interstitial H in a stack of monoclinic HfO₂(010) between TiN(001) electrodes with 3.7 extra O per nm², 2.7 Å deep in the electrode from interface 1, areal density 9.4×10¹³ cm⁻² by LAK (remark: one site in one model; not checked against measurements) → formation energy at the electrode's Fermi level (against H2 molecules) 2.45 eV
oxygen vacancy in TiN(001)/amorphous ZrO₂/TiN(001) capacitor stack with 5.2 nm⁻² of additional oxygen, in amorphous ZrO₂, 7.8 Å from the outermost electrode layer at interface 1, site with 3 Zr nearest neighbours, areal density 8.6×10¹³ cm⁻² by LAK (remark: one site in one model; the defect moves or rebonds away from this site; includes another atom's leaving its site; includes a wider rearrangement of the stack; a lone defect's would differ; not checked against measurements) → formation energy at the electrode's Fermi level (against O2 molecules) 2.76 eV, scavenging energy to move this site's O into the electrode (negative if favourable) (on an inner site of the electrode's N, which is pushed towards the interface or into it) 2.80 eV, scavenging energy to move this site's O into the electrode (negative if favourable) (in a vacancy of N that the electrode already has) -1.86 eV, energy to move this site's O to the nearer interface (negative if favourable) 1.78 eV